Computed values

compound; symmetry; theory; resistivity times mean free path [10⁻¹⁶ Ω m²]; resistivity times mean free path, along the best axis [10⁻¹⁶ Ω m²]; resistivity times mean free path, along the worst axis [10⁻¹⁶ Ω m²]; spin polarisation of the current, negative for the minority spin [%]
Ti4Zn3Al; Pmmm; r2SCAN meta-GGA; 14.5; 11.3; 22.0; 0.00
Pr2Fe3CoGe4; P-4m2; r2SCAN meta-GGA; 34.2; 30.1; 36.7; 0.00
NbNiAs; Pnma; r2SCAN meta-GGA; 48.1; 45.9; 51.8; 0.00